Calculated properties

transition-state theory with Eckart tunneling on PBE0-D3(BJ)//ωB97X-D3(BJ) run on the gas-phase reaction Hf(CH3O)(MeCp)2(CH3) + B(OH)(OSiH3)2 → Hf(OB(OSiH3)2)(MeCp)2(CH3) + CH3OH, second reactant: a molecular model of boron's hydroxyl; surface modeled: silica (remark: not checked against measurements; overstated, as the saddle lies below the reactants) finished: log₁₀ of the second-order rate constant (cm³ molecule⁻¹ s⁻¹) in the infinite-pressure limit at 100 °C = -17.0, log₁₀ of the second-order rate constant (cm³ molecule⁻¹ s⁻¹) in the infinite-pressure limit at 200 °C = -17.1, log₁₀ of the second-order rate constant (cm³ molecule⁻¹ s⁻¹) in the infinite-pressure limit at 300 °C = -17.2, log₁₀ of the second-order rate constant (cm³ molecule⁻¹ s⁻¹) in the infinite-pressure limit at 400 °C = -17.2
transition-state theory with Eckart tunneling on PBE0-D3(BJ)//ωB97X-D3(BJ) run on gas-phase reaction SiHCl₃ + H₂O₂ → SiHCl₂OOH + HCl (remark: the same calculation in ωB97M-V missed its lab check on rates) finished: log₁₀ of the second-order rate constant (cm³ molecule⁻¹ s⁻¹) in the infinite-pressure limit at 100 °C = -25.1, log₁₀ of the second-order rate constant (cm³ molecule⁻¹ s⁻¹) in the infinite-pressure limit at 200 °C = -22.8, log₁₀ of the second-order rate constant (cm³ molecule⁻¹ s⁻¹) in the infinite-pressure limit at 300 °C = -21.2, log₁₀ of the second-order rate constant (cm³ molecule⁻¹ s⁻¹) in the infinite-pressure limit at 400 °C = -20.1
transition-state theory with Eckart tunneling on PW6B95-D3(BJ)//ωB97X-D3(BJ) run on the gas-phase abstraction NbBr5 + CH3 → NbBr4 + CH3Br (remark: not checked against measurements) finished: log₁₀ of the second-order rate constant (cm³ molecule⁻¹ s⁻¹) in the infinite-pressure limit at 100 °C = -12.6, log₁₀ of the second-order rate constant (cm³ molecule⁻¹ s⁻¹) in the infinite-pressure limit at 200 °C = -12.5, log₁₀ of the second-order rate constant (cm³ molecule⁻¹ s⁻¹) in the infinite-pressure limit at 300 °C = -12.5, log₁₀ of the second-order rate constant (cm³ molecule⁻¹ s⁻¹) in the infinite-pressure limit at 400 °C = -12.4
transition-state theory with Eckart tunneling on PBE0-D3(BJ)//ωB97X-D3(BJ) run on the gas-phase reaction HfI4 + SiH(OSiH3)3 → Hf(Si(OSiH3)3)I3 + HI, second reactant: a molecular model of a hydride; surface modeled: silica (remark: not checked against measurements; another of the model's groups binds in the highest saddle, which may lie too low) finished: log₁₀ of the second-order rate constant (cm³ molecule⁻¹ s⁻¹) in the infinite-pressure limit at 100 °C = -39.5, log₁₀ of the second-order rate constant (cm³ molecule⁻¹ s⁻¹) in the infinite-pressure limit at 200 °C = -34.4, log₁₀ of the second-order rate constant (cm³ molecule⁻¹ s⁻¹) in the infinite-pressure limit at 300 °C = -31.0, log₁₀ of the second-order rate constant (cm³ molecule⁻¹ s⁻¹) in the infinite-pressure limit at 400 °C = -28.6
transition-state theory with Eckart tunneling on PBE0-D3(BJ)//ωB97X-D3(BJ) run on the gas-phase abstraction TaCl5 + CH3 → TaCl4 + CH3Cl (remark: not checked against measurements; strong spin-orbit coupling is left out) finished: log₁₀ of the second-order rate constant (cm³ molecule⁻¹ s⁻¹) in the infinite-pressure limit at 100 °C = -16.5, log₁₀ of the second-order rate constant (cm³ molecule⁻¹ s⁻¹) in the infinite-pressure limit at 200 °C = -15.7, log₁₀ of the second-order rate constant (cm³ molecule⁻¹ s⁻¹) in the infinite-pressure limit at 300 °C = -15.1, log₁₀ of the second-order rate constant (cm³ molecule⁻¹ s⁻¹) in the infinite-pressure limit at 400 °C = -14.7
transition-state theory with Eckart tunneling on PBE0-D3(BJ)//ωB97X-D3(BJ) run on the gas-phase ligand exchange AlH(CH3)2 + SiH2Cl2 → Al(CH3)2Cl + SiH3Cl (remark: not checked against measurements; overstated, as the saddle lies below the reactants) finished: log₁₀ of the second-order rate constant (cm³ molecule⁻¹ s⁻¹) in the infinite-pressure limit at 100 °C = -12.7, log₁₀ of the second-order rate constant (cm³ molecule⁻¹ s⁻¹) in the infinite-pressure limit at 200 °C = -13.1, log₁₀ of the second-order rate constant (cm³ molecule⁻¹ s⁻¹) in the infinite-pressure limit at 300 °C = -13.3, log₁₀ of the second-order rate constant (cm³ molecule⁻¹ s⁻¹) in the infinite-pressure limit at 400 °C = -13.5
transition-state theory with Eckart tunneling on PBE0-D3(BJ)//ωB97X-D3(BJ) run on gas-phase protolysis Mo(CH2CHCH2)Cp(CO)2 + CH3OH → Mo(CH2CHCH2)(CH3O)(CO)2 + CpH (remark: the same calculation in ωB97M-V missed its lab check on rates; part of the path wasn't followed, so the barrier may be higher) finished: log₁₀ of the second-order rate constant (cm³ molecule⁻¹ s⁻¹) in the infinite-pressure limit at 100 °C = -34.4, log₁₀ of the second-order rate constant (cm³ molecule⁻¹ s⁻¹) in the infinite-pressure limit at 200 °C = -30.2, log₁₀ of the second-order rate constant (cm³ molecule⁻¹ s⁻¹) in the infinite-pressure limit at 300 °C = -27.4, log₁₀ of the second-order rate constant (cm³ molecule⁻¹ s⁻¹) in the infinite-pressure limit at 400 °C = -25.4
transition-state theory with Eckart tunneling on ωB97M-V//ωB97X-D3(BJ) run on gas-phase reaction HN(CH3)2 + Si(NH2)(OSiH3)3 → NH3 + Si(OSiH3)3(N(CH3)2), second reactant: a molecular model of an amino group on oxide; surface modeled: silicon oxynitride (remark: not checked against measurements; part of the path wasn't followed, so the barrier may be higher) finished: log₁₀ of the second-order rate constant (cm³ molecule⁻¹ s⁻¹) in the infinite-pressure limit at 100 °C = -29.5, log₁₀ of the second-order rate constant (cm³ molecule⁻¹ s⁻¹) in the infinite-pressure limit at 200 °C = -26.9, log₁₀ of the second-order rate constant (cm³ molecule⁻¹ s⁻¹) in the infinite-pressure limit at 300 °C = -25.1, log₁₀ of the second-order rate constant (cm³ molecule⁻¹ s⁻¹) in the infinite-pressure limit at 400 °C = -23.8
transition-state theory with Eckart tunneling on r²SCAN-D4//ωB97X-D3(BJ) run on gas-phase reaction HfCp2Cl2 + SiH3OH → Hf(OSiH3)Cp2Cl + HCl, second reactant: a molecular model of a lone silanol, in its smallest model; surface modeled: silica (remark: not checked against measurements) finished: log₁₀ of the second-order rate constant (cm³ molecule⁻¹ s⁻¹) in the infinite-pressure limit at 100 °C = -15.6, log₁₀ of the second-order rate constant (cm³ molecule⁻¹ s⁻¹) in the infinite-pressure limit at 200 °C = -15.5, log₁₀ of the second-order rate constant (cm³ molecule⁻¹ s⁻¹) in the infinite-pressure limit at 300 °C = -15.4, log₁₀ of the second-order rate constant (cm³ molecule⁻¹ s⁻¹) in the infinite-pressure limit at 400 °C = -15.3
transition-state theory with Eckart tunneling on PBE0-D3(BJ)//ωB97X-D3(BJ) run on the gas-phase ligand exchange Mo(CH2CHCH2)Cp(CO)2 + Zn(C2H5)2 → Mo(C2H5)Cp(CO)2 + Zn(CH2CHCH2)(C2H5) (remark: not checked against measurements) finished: log₁₀ of the second-order rate constant (cm³ molecule⁻¹ s⁻¹) in the infinite-pressure limit at 100 °C = -33.4, log₁₀ of the second-order rate constant (cm³ molecule⁻¹ s⁻¹) in the infinite-pressure limit at 200 °C = -29.8, log₁₀ of the second-order rate constant (cm³ molecule⁻¹ s⁻¹) in the infinite-pressure limit at 300 °C = -27.4, log₁₀ of the second-order rate constant (cm³ molecule⁻¹ s⁻¹) in the infinite-pressure limit at 400 °C = -25.8
transition-state theory with Eckart tunneling on ωB97M-V//ωB97X-D3(BJ) run on gas-phase reaction NH3 + SiH(NH2)3 → H2 + Si(NH2)4, second reactant: a molecular model of a hydride on nitride; surface modeled: silicon nitride (remark: not checked against measurements) finished: log₁₀ of the second-order rate constant (cm³ molecule⁻¹ s⁻¹) in the infinite-pressure limit at 100 °C = -33.0, log₁₀ of the second-order rate constant (cm³ molecule⁻¹ s⁻¹) in the infinite-pressure limit at 200 °C = -29.1, log₁₀ of the second-order rate constant (cm³ molecule⁻¹ s⁻¹) in the infinite-pressure limit at 300 °C = -26.5, log₁₀ of the second-order rate constant (cm³ molecule⁻¹ s⁻¹) in the infinite-pressure limit at 400 °C = -24.7
transition-state theory with Eckart tunneling on PBE0-D3(BJ)//ωB97X-D3(BJ) run on the gas-phase abstraction NbBr5 + H → NbBr4 + HBr (remark: not checked against measurements) finished: log₁₀ of the second-order rate constant (cm³ molecule⁻¹ s⁻¹) in the infinite-pressure limit at 100 °C = -9.7, log₁₀ of the second-order rate constant (cm³ molecule⁻¹ s⁻¹) in the infinite-pressure limit at 200 °C = -9.7, log₁₀ of the second-order rate constant (cm³ molecule⁻¹ s⁻¹) in the infinite-pressure limit at 300 °C = -9.7, log₁₀ of the second-order rate constant (cm³ molecule⁻¹ s⁻¹) in the infinite-pressure limit at 400 °C = -9.6
transition-state theory with Eckart tunneling on r²SCAN-D4//ωB97X-D3(BJ) run on the gas-phase protolysis NbF5 + CH3OH → Nb(CH3O)F4 + HF (remark: the same calculation in ωB97M-V missed its lab check on rates) finished: log₁₀ of the second-order rate constant (cm³ molecule⁻¹ s⁻¹) in the infinite-pressure limit at 100 °C = -12.8, log₁₀ of the second-order rate constant (cm³ molecule⁻¹ s⁻¹) in the infinite-pressure limit at 200 °C = -13.0, log₁₀ of the second-order rate constant (cm³ molecule⁻¹ s⁻¹) in the infinite-pressure limit at 300 °C = -13.1, log₁₀ of the second-order rate constant (cm³ molecule⁻¹ s⁻¹) in the infinite-pressure limit at 400 °C = -13.2
transition-state theory with Eckart tunneling on ωB97M-V//ωB97X-D3(BJ) run on metathesis reaction InCl₃ + Al(C₂H₅)₃ → In(C₂H₅)Cl₂ + Al(C₂H₅)₂Cl in the gas phase (remark: not checked against measurements; in ωB97M-V at 300 °C it's limited by collisions, so only an upper bound; part of the path wasn't followed, so the barrier may be higher; overstated, as the saddle lies below the reactants) finished: log₁₀ of the second-order rate constant (cm³ molecule⁻¹ s⁻¹) in the infinite-pressure limit at 100 °C = -9.6, log₁₀ of the second-order rate constant (cm³ molecule⁻¹ s⁻¹) in the infinite-pressure limit at 200 °C = -9.5, log₁₀ of the second-order rate constant (cm³ molecule⁻¹ s⁻¹) in the infinite-pressure limit at 300 °C = -9.5, log₁₀ of the second-order rate constant (cm³ molecule⁻¹ s⁻¹) in the infinite-pressure limit at 400 °C = -9.5
transition-state theory with Eckart tunneling on PBE0-D3(BJ)//ωB97X-D3(BJ) run on Ru(CO)₃ + CH₃OH → RuH(CH₃O)(CO)₃ (gas phase, oxidative addition) (remark: the same calculation in ωB97M-V missed its lab check on rates; overstated, as the saddle lies below the reactants; may be far slower at low pressure) finished: log₁₀ of the second-order rate constant (cm³ molecule⁻¹ s⁻¹) in the infinite-pressure limit at 100 °C = -13.4, log₁₀ of the second-order rate constant (cm³ molecule⁻¹ s⁻¹) in the infinite-pressure limit at 200 °C = -13.7, log₁₀ of the second-order rate constant (cm³ molecule⁻¹ s⁻¹) in the infinite-pressure limit at 300 °C = -13.8, log₁₀ of the second-order rate constant (cm³ molecule⁻¹ s⁻¹) in the infinite-pressure limit at 400 °C = -13.8
transition-state theory with Eckart tunneling on ωB97M-V//ωB97X-D3(BJ) run on the gas-phase reaction Ru(cyclo[CHCHCHCHN])(EtCp) + SiH(NH2)3 → RuH(cyclo[CHCHCHCHN]) + Si(NH2)3(cyclo[C(CH2CH3)CHCHCHCH]), second reactant: a molecular model of a hydride on nitride; surface modeled: silicon nitride (remark: not checked against measurements; in ωB97M-V at 300 °C it's limited by the products' separation, so only an upper bound; another of the model's groups binds in the highest saddle, which may lie too low) finished: log₁₀ of the second-order rate constant (cm³ molecule⁻¹ s⁻¹) in the infinite-pressure limit at 100 °C = -56.6, log₁₀ of the second-order rate constant (cm³ molecule⁻¹ s⁻¹) in the infinite-pressure limit at 200 °C = -46.4, log₁₀ of the second-order rate constant (cm³ molecule⁻¹ s⁻¹) in the infinite-pressure limit at 300 °C = -39.7, log₁₀ of the second-order rate constant (cm³ molecule⁻¹ s⁻¹) in the infinite-pressure limit at 400 °C = -34.9
transition-state theory with Eckart tunneling on ωB97M-V//ωB97X-D3(BJ) run on gas-phase reaction MoO₂Cl₂ + N₂H₄ → MoO₂(NH₂NH)Cl + HCl (remark: this method missed its lab check on rates) finished: log₁₀ of the second-order rate constant (cm³ molecule⁻¹ s⁻¹) in the infinite-pressure limit at 100 °C = -17.7, log₁₀ of the second-order rate constant (cm³ molecule⁻¹ s⁻¹) in the infinite-pressure limit at 200 °C = -17.2, log₁₀ of the second-order rate constant (cm³ molecule⁻¹ s⁻¹) in the infinite-pressure limit at 300 °C = -16.7, log₁₀ of the second-order rate constant (cm³ molecule⁻¹ s⁻¹) in the infinite-pressure limit at 400 °C = -16.4
transition-state theory with Eckart tunneling on r²SCAN-D4//ωB97X-D3(BJ) run on gas-phase oxidative addition Pt(acac)2 + NH3 → PtH(acac)2(NH2), acac: acetylacetonate (remark: the same calculation in ωB97M-V missed its lab check on rates; may be far slower at low pressure) finished: log₁₀ of the second-order rate constant (cm³ molecule⁻¹ s⁻¹) in the infinite-pressure limit at 100 °C = -33.1, log₁₀ of the second-order rate constant (cm³ molecule⁻¹ s⁻¹) in the infinite-pressure limit at 200 °C = -28.9, log₁₀ of the second-order rate constant (cm³ molecule⁻¹ s⁻¹) in the infinite-pressure limit at 300 °C = -26.0, log₁₀ of the second-order rate constant (cm³ molecule⁻¹ s⁻¹) in the infinite-pressure limit at 400 °C = -24.0
transition-state theory with Eckart tunneling on PBE0-D3(BJ)//ωB97X-D3(BJ) run on gas-phase reaction Ir(Me-amd)(CO)₂ + NH₃ → IrH(Me-amd)(NH₂)(CO)₂, Me-amd: N,N'-dimethylacetamidinate (remark: the same calculation in ωB97M-V missed its lab check on rates; may be far slower at low pressure) finished: log₁₀ of the second-order rate constant (cm³ molecule⁻¹ s⁻¹) in the infinite-pressure limit at 100 °C = -33.7, log₁₀ of the second-order rate constant (cm³ molecule⁻¹ s⁻¹) in the infinite-pressure limit at 200 °C = -29.6, log₁₀ of the second-order rate constant (cm³ molecule⁻¹ s⁻¹) in the infinite-pressure limit at 300 °C = -26.8, log₁₀ of the second-order rate constant (cm³ molecule⁻¹ s⁻¹) in the infinite-pressure limit at 400 °C = -24.7
transition-state theory with Eckart tunneling on r²SCAN-D4//ωB97X-D3(BJ) run on gas-phase ligand exchange Ni(acac)2 + BH3 → NiH(acac) + BH2OC(CH3)(CHC(CH3)(O)), acac: acetylacetonate (remark: not checked against measurements; a ground state's spin is unsure) finished: log₁₀ of the second-order rate constant (cm³ molecule⁻¹ s⁻¹) in the infinite-pressure limit at 100 °C = -17.4, log₁₀ of the second-order rate constant (cm³ molecule⁻¹ s⁻¹) in the infinite-pressure limit at 200 °C = -16.6, log₁₀ of the second-order rate constant (cm³ molecule⁻¹ s⁻¹) in the infinite-pressure limit at 300 °C = -16.1, log₁₀ of the second-order rate constant (cm³ molecule⁻¹ s⁻¹) in the infinite-pressure limit at 400 °C = -15.6
transition-state theory with Eckart tunneling on CCSD(T)//ωB97X-D3(BJ) run on metathesis reaction SiF₄ + AlH₃ → SiHF₃ + AlH₂F in the gas phase (remark: not checked against measurements; overstated, as the saddle lies below the reactants) finished: log₁₀ of the second-order rate constant (cm³ molecule⁻¹ s⁻¹) in the infinite-pressure limit at 100 °C = -13.4, log₁₀ of the second-order rate constant (cm³ molecule⁻¹ s⁻¹) in the infinite-pressure limit at 200 °C = -13.3, log₁₀ of the second-order rate constant (cm³ molecule⁻¹ s⁻¹) in the infinite-pressure limit at 300 °C = -13.2, log₁₀ of the second-order rate constant (cm³ molecule⁻¹ s⁻¹) in the infinite-pressure limit at 400 °C = -13.1
transition-state theory with Eckart tunneling on PBE0-D3(BJ)//ωB97X-D3(BJ) run on homogeneous gas reaction MoOF₄ + H₂ → MoH(OH)F₄ (addition route) (remark: not checked against measurements; may be far slower at low pressure) finished: log₁₀ of the second-order rate constant (cm³ molecule⁻¹ s⁻¹) in the infinite-pressure limit at 100 °C = -41.1, log₁₀ of the second-order rate constant (cm³ molecule⁻¹ s⁻¹) in the infinite-pressure limit at 200 °C = -35.0, log₁₀ of the second-order rate constant (cm³ molecule⁻¹ s⁻¹) in the infinite-pressure limit at 300 °C = -31.0, log₁₀ of the second-order rate constant (cm³ molecule⁻¹ s⁻¹) in the infinite-pressure limit at 400 °C = -28.1
transition-state theory with Eckart tunneling on r²SCAN-D4//ωB97X-D3(BJ) run on gas-phase reaction HfCl₄ + CH₃OH → Hf(CH₃O)Cl₃ + HCl (remark: the same calculation in ωB97M-V missed its lab check on rates) finished: log₁₀ of the second-order rate constant (cm³ molecule⁻¹ s⁻¹) in the infinite-pressure limit at 100 °C = -12.8, log₁₀ of the second-order rate constant (cm³ molecule⁻¹ s⁻¹) in the infinite-pressure limit at 200 °C = -13.0, log₁₀ of the second-order rate constant (cm³ molecule⁻¹ s⁻¹) in the infinite-pressure limit at 300 °C = -13.1, log₁₀ of the second-order rate constant (cm³ molecule⁻¹ s⁻¹) in the infinite-pressure limit at 400 °C = -13.1
transition-state theory with Eckart tunneling on ωB97M-V//ωB97X-D3(BJ) run on gas-phase silylation RuCp2 + SiH4 → Ru(SiH3)Cp + CpH (remark: not checked against measurements; in ωB97M-V at 300 °C it's limited by the products' separation, so only an upper bound) finished: log₁₀ of the second-order rate constant (cm³ molecule⁻¹ s⁻¹) in the infinite-pressure limit at 100 °C = -51.5, log₁₀ of the second-order rate constant (cm³ molecule⁻¹ s⁻¹) in the infinite-pressure limit at 200 °C = -41.7, log₁₀ of the second-order rate constant (cm³ molecule⁻¹ s⁻¹) in the infinite-pressure limit at 300 °C = -35.3, log₁₀ of the second-order rate constant (cm³ molecule⁻¹ s⁻¹) in the infinite-pressure limit at 400 °C = -30.9
transition-state theory with Eckart tunneling on PBE0-D3(BJ)//ωB97X-D3(BJ) run on gas-phase abstraction Cu(iPr-amd) + CH3 → Cu(CH3CH(CH3)NC(CH2)NCH(CH3)CH3) + CH4, iPr-amd: N,N'-diisopropylacetamidinate (remark: not checked against measurements) finished: log₁₀ of the second-order rate constant (cm³ molecule⁻¹ s⁻¹) in the infinite-pressure limit at 100 °C = -16.6, log₁₀ of the second-order rate constant (cm³ molecule⁻¹ s⁻¹) in the infinite-pressure limit at 200 °C = -16.1, log₁₀ of the second-order rate constant (cm³ molecule⁻¹ s⁻¹) in the infinite-pressure limit at 300 °C = -15.7, log₁₀ of the second-order rate constant (cm³ molecule⁻¹ s⁻¹) in the infinite-pressure limit at 400 °C = -15.4
transition-state theory with Eckart tunneling on r²SCAN-D4//ωB97X-D3(BJ) run on gas-phase abstraction Ru(CH2CHCHCH2)(PhEt) + Cl → Ru(cyclo[C(CH2CH2)CHCHCHCHCH])(CH2CHCHCH2) + HCl, PhEt: ethylbenzene (remark: not checked against measurements; the pair may be trapped as a complex) finished: log₁₀ of the second-order rate constant (cm³ molecule⁻¹ s⁻¹) in the infinite-pressure limit at 100 °C = -9.4, log₁₀ of the second-order rate constant (cm³ molecule⁻¹ s⁻¹) in the infinite-pressure limit at 200 °C = -9.4, log₁₀ of the second-order rate constant (cm³ molecule⁻¹ s⁻¹) in the infinite-pressure limit at 300 °C = -9.4, log₁₀ of the second-order rate constant (cm³ molecule⁻¹ s⁻¹) in the infinite-pressure limit at 400 °C = -9.5
transition-state theory with Eckart tunneling on r²SCAN-D4//ωB97X-D3(BJ) run on the gas-phase silylation TiF4 + SiHCl3 → Ti(SiCl3)F3 + HF (remark: not checked against measurements) finished: log₁₀ of the second-order rate constant (cm³ molecule⁻¹ s⁻¹) in the infinite-pressure limit at 100 °C = -42.2, log₁₀ of the second-order rate constant (cm³ molecule⁻¹ s⁻¹) in the infinite-pressure limit at 200 °C = -36.3, log₁₀ of the second-order rate constant (cm³ molecule⁻¹ s⁻¹) in the infinite-pressure limit at 300 °C = -32.4, log₁₀ of the second-order rate constant (cm³ molecule⁻¹ s⁻¹) in the infinite-pressure limit at 400 °C = -29.6
transition-state theory with Eckart tunneling on r²SCAN-D4//ωB97X-D3(BJ) run on gas-phase abstraction Ir(MeCp)(chd) + O → Ir(cyclo[C(CH2)CHCHCHCH])(chd) + OH, chd: 1,3-cyclohexadiene (remark: not checked against measurements; a lower saddle may exist) finished: log₁₀ of the second-order rate constant (cm³ molecule⁻¹ s⁻¹) in the infinite-pressure limit at 100 °C = -9.2, log₁₀ of the second-order rate constant (cm³ molecule⁻¹ s⁻¹) in the infinite-pressure limit at 200 °C = -9.2, log₁₀ of the second-order rate constant (cm³ molecule⁻¹ s⁻¹) in the infinite-pressure limit at 300 °C = -9.2, log₁₀ of the second-order rate constant (cm³ molecule⁻¹ s⁻¹) in the infinite-pressure limit at 400 °C = -9.3
transition-state theory with Eckart tunneling on PW6B95-D3(BJ)//ωB97X-D3(BJ) run on gas-phase protolysis Ru(EtCp)(dmpd) + CH3OH → Ru(CH3O)(dmpd) + EtCpH, EtCpH: 1-ethylcyclopentadiene, dmpd: 2,4-dimethylpentadienyl (remark: the same calculation in ωB97M-V missed its lab check on rates) finished: log₁₀ of the second-order rate constant (cm³ molecule⁻¹ s⁻¹) in the infinite-pressure limit at 100 °C = -38.5, log₁₀ of the second-order rate constant (cm³ molecule⁻¹ s⁻¹) in the infinite-pressure limit at 200 °C = -33.5, log₁₀ of the second-order rate constant (cm³ molecule⁻¹ s⁻¹) in the infinite-pressure limit at 300 °C = -30.2, log₁₀ of the second-order rate constant (cm³ molecule⁻¹ s⁻¹) in the infinite-pressure limit at 400 °C = -27.9
transition-state theory with Eckart tunneling on PBE0-D3(BJ)//ωB97X-D3(BJ) run on gas-phase oxidative addition Ru(chd)(CO)2 + H2 → RuH2(chd)(CO)2, chd: 1,3-cyclohexadiene (remark: the same calculation in ωB97M-V missed its lab check on rates; in ωB97M-V at 300 °C it's limited by collisions, so only an upper bound; a lower saddle may exist; overstated, as the saddle lies below the reactants; may be far slower at low pressure) finished: log₁₀ of the second-order rate constant (cm³ molecule⁻¹ s⁻¹) in the infinite-pressure limit at 100 °C = -8.8, log₁₀ of the second-order rate constant (cm³ molecule⁻¹ s⁻¹) in the infinite-pressure limit at 200 °C = -8.8, log₁₀ of the second-order rate constant (cm³ molecule⁻¹ s⁻¹) in the infinite-pressure limit at 300 °C = -9.0, log₁₀ of the second-order rate constant (cm³ molecule⁻¹ s⁻¹) in the infinite-pressure limit at 400 °C = -9.3
transition-state theory with Eckart tunneling on r²SCAN-D4//ωB97X-D3(BJ) run on the gas-phase protolysis NbCl5 + HI → NbCl4I + HCl (remark: the same calculation in ωB97M-V missed its lab check on rates) finished: log₁₀ of the second-order rate constant (cm³ molecule⁻¹ s⁻¹) in the infinite-pressure limit at 100 °C = -16.1, log₁₀ of the second-order rate constant (cm³ molecule⁻¹ s⁻¹) in the infinite-pressure limit at 200 °C = -15.5, log₁₀ of the second-order rate constant (cm³ molecule⁻¹ s⁻¹) in the infinite-pressure limit at 300 °C = -15.0, log₁₀ of the second-order rate constant (cm³ molecule⁻¹ s⁻¹) in the infinite-pressure limit at 400 °C = -14.6
transition-state theory with Eckart tunneling on r²SCAN-D4//ωB97X-D3(BJ) run on the gas-phase ligand exchange Pt(CH3)2(CO)2 + BH3 → PtH(CH3)(CO)2 + BH2CH3 (remark: not checked against measurements; overstated, as the saddle lies below the reactants) finished: log₁₀ of the second-order rate constant (cm³ molecule⁻¹ s⁻¹) in the infinite-pressure limit at 100 °C = -13.9, log₁₀ of the second-order rate constant (cm³ molecule⁻¹ s⁻¹) in the infinite-pressure limit at 200 °C = -13.8, log₁₀ of the second-order rate constant (cm³ molecule⁻¹ s⁻¹) in the infinite-pressure limit at 300 °C = -13.7, log₁₀ of the second-order rate constant (cm³ molecule⁻¹ s⁻¹) in the infinite-pressure limit at 400 °C = -13.7